| crystal | system | method | remark | result |
|---|---|---|---|---|
| vacuum-separated HfO2 (101) slab containing 8 cation planes and constructed from the non-centrosymmetric orthorhombic structure (space group Pca2_1) | [001] polar axis, added O coverage of 1 per 36 Å² on each face, bound as peroxide | HSE06 on r2SCAN+rVV10 geometries | not checked against measurements; it may have no barrier to the lower form; only metastable; the k-mesh can miss a band edge | E_vac − E_CBM(bulk) at the positive polar face 1.54 eV; bulk-based EA of the negatively polarized surface 3.83 eV |
| substrate-free ZrO2 film 6 cation layers thick, cut parallel to the (001) plane of the tetragonal P42/nmc crystal | planes indexed using lattice constants 3.6, 3.6, 5.2 Å, after adsorption of 2 HF on each face of the 26 Å² cell | HSE06 on r2SCAN+rVV10 geometries | not checked against measurements; it may have no barrier to the lower form; sensitive to the arrangement of H; only metastable; the k-mesh can miss a band edge | mean electron affinity χ of the two faces, referenced to the bulk conduction band minimum 3.13 eV |